Task: estimate the r²SCAN+U result for NbWO4 (P2/c).
Answer: energy of formation -2.45 eV per atom

Q: What does r2SCAN meta-GGA give for the V2PdAu2(001) surface (Immm, No. 71)?
A: The work function is 5.07 eV.

Task: estimate the r²SCANh result for LiAgBeSiS4 (Pc, No. 7).
Answer: net moment 0.00 μB per atom

Q: What does r2SCAN meta-GGA give for Sr5VSb4 (P1, No. 1)?
A: The density is 4.81 g/cm³, the energy above competing phases is 52 meV/atom and the cohesive energy is 3.46 eV/atom.

Q: What does revTPSS give for Fe3ZnN (Pm-3m, No. 221)?
A: The density is 7.78 g/cm³ and the states at Fermi level is 0.89 per eV per atom.

Task: estimate the r²SCAN+U result for KCuVF7 (C2/c).
Answer: energy of formation -2.72 eV per atom

Task: estimate the r2SCAN meta-GGA result for Ti5NiN (P4/mmm, No. 123).
Answer: largest atomic moment 0.79 μB, magnetisation 0.21 T, size of the spin polarisation at Fermi level 16 % and lead of parallel spins over the best other order 27 meV per magnetic atom

Q: What does DFT (PBEsol) give for SmMgAu4Al5 (I-4m2, No. 119)?
A: The bulk modulus is 104 GPa.